According to HSE, Bi on Y's site in cubic Y2O3 (Ia-3) (charge -1, spin 1/2, on the Y site with 6 O at a mean 2.28 Å, about C3 symmetry, nucleus: Bi with 6 O at 2.37 to 2.61 Å, part of the defect and with the most spin) (remark: this charge is never the stable one; the isotropic part lacks core polarization) has an isotropic ²⁰⁹Bi hyperfine coupling a of -1599 MHz and a b for ²⁰⁹Bi (A∥ = a + 2b) of 615 MHz.